Simulation summary

amorphous In-Ga-Zn-O (In:Ga:Zn = 3:2:1), O atom (bonded to 3 Ga at 1.85 to 1.87 Å), defect-free, quenched sample 1 / r2SCAN with semicore states (remark: such values missed their lab check; a learned potential made the glass) / quadrupole coupling C_Q of ¹⁷O: 4.75 MHz
gas-phase DEA pathway from CH3CCl3 to the fragment anion CH3⁻ and its neutral counterpart CCl3, parent molecule: 1,1,1-trichloroethane / r2SCAN-D4//ωB97X-D3(BJ) (remark: not checked against measurements) / thermochemical threshold energy at 0 K: 3.38 eV
zinc blende GaN with La on 25% of the cation sites, stress-free, one quasi-random Ga36La12N48 cell / HSE06 on r2SCAN+rVV10 geometries (remark: this method missed its lab check) / calculated band gap (counting any defect levels): 2.27 eV
fluorinated MgO(111), with 13.1 bridging F per nm², band of the antisymmetric Mg-F stretch of F bonded to three Mg (mixed with the motion of the slab's own bonds; 15 modes per cell), 0.9 nm² cell / r2SCAN+rVV10 / mean length of the stretching bonds: 1.962 Å / Cartesian force constant between the bond's two atoms (along the bond): 4.8 eV/Å²
a-Al2O3 (7.2 OH/nm²), reaction [C2H5S2]* + MoO2Cl2 → Cl* + [C2H5S2]MoO2Cl at a full inhibitor layer of 1,2-ethanedithiol (bound by ethanedithiol + OH* → C2H5S2* + H2O; 2.7 per nm²), less one molecule per cell,, 1.11 nm² cell, gas at 10 Pa / transition-state theory on optB88-vdW//r2SCAN+rVV10 (remark: not checked against measurements; one patch of a glass that a learned potential made; the slab has a lower form; with estimated vibrations) / Arrhenius activation energy of the reaction from the adsorbed state (400 °C): 0.86 eV / log10 of the rate constant of the reaction from the adsorbed state in s⁻¹ (400 °C): 6.9 / log10 of the reverse rate constant in s⁻¹ (400 °C): 8.3 / Arrhenius activation energy of desorption of the gaseous product (400 °C): 1.15 eV / log10 of the rate constant of desorption of the gaseous product in s⁻¹ (400 °C): 11.5 / log10 of the reaction probability per collision (400 °C): -0.6
gas-phase reaction Si3H8 + HF → SiH(SiH3)2F + H2 / ωB97M-V//PBE0-D3(BJ) (remark: not checked against measurements; the barrier from the reactants' complex may be much higher) / activation enthalpy at 298 K (one step, from separated reactants): 128.7 kJ/mol / Gibbs energy of activation at 298 K and 1 bar (one step, from separated reactants): 168 kJ/mol / Gibbs energy of activation at 500 K and 1 bar (one step, from separated reactants): 197 kJ/mol / Gibbs energy of activation at 700 K and 1 bar (one step, from separated reactants): 225 kJ/mol
Cu2Al3 (P-3m1), nitrogen displaced off-center from the copper lattice site / PBEsol + defect scattering theory (remark: not checked against measurements) / residual resistivity in the dilute limit (averaged over directions): 27.8 μΩ cm per at.%
amorphous In-Ga-Zn-O (In:Ga:Zn = 1:1:4), O atom (bonded to 2 Ga and 1 Zn; 2.48 Å from the defect) at interstitial H (charge -1; as H on metal; nearest metals Ga at 1.5 Å, Ga at 2.3 Å, Zn at 2.5 Å, Zn at 3.0 Å and Ga at 3.1 Å) / HSE06 on r2SCAN geometries (remark: such values missed their lab check; a learned potential made the glass; usually not the lowest form at this charge) / quadrupole coupling C_Q of ¹⁷O: 6.27 MHz
InGaZnO4 (P2/m), Re on Ga's site, with its cations ordered, net spin 2 μB at charge +2 and 3 μB at charge +1 / DD-r2SCAN (remark: such values missed their lab check) / vertical photoionization energy (electron release from charge +1): 2.36 eV / vertical emission energy if radiative (hole capture at charge +1): 1.73 eV
*CCHCHCCHCHCH2CO + *O → *CCHCHCCHCHCHCO + *OH on Rh(211) / rev-vdW-DF2 (remark: this method missed its lab check) / activation barrier from the separately adsorbed reactants: 1.42 eV
Ga on the Zr sublattice at the 180° domain boundary on (010) in polar orthorhombic ZrO2 (Pca2_1, No. 29), with the tetragonal pattern reversed and the polar layers in register, which is locally Pbca, charge -1, defect at (0, 0, 0) of the non-polar parent's cell, one defect per 54 Å² of wall, wall moving with oxygen crossing the cation plane / r2SCAN+rVV10 (remark: not checked against measurements; uncorrected for its images' field, which can attract the wall) / barrier for the wall to step through the defect (easier direction): 0.595 eV / barrier for the wall to step through the defect (harder direction): 0.766 eV / highest overall climb for the wall to pass the defect (easier direction): 0.833 eV / highest overall climb for the wall to pass the defect (harder direction): 0.835 eV
monoclinic Ga2O3, Y on the Ga site (Y_{Ga}), octahedral Ga site, neutral, 1e20 defects/cm³, averaged over directions / HSE06 (partly with r2SCAN force constants) + T-matrix and Boltzmann transport (remark: the same calculation in r2SCAN missed its lab check) / lattice thermal conductivity at 200 K: 21.6 W/(m K) / lattice thermal conductivity at 400 K: 10.4 W/(m K) / lattice thermal conductivity at 600 K: 6.99 W/(m K)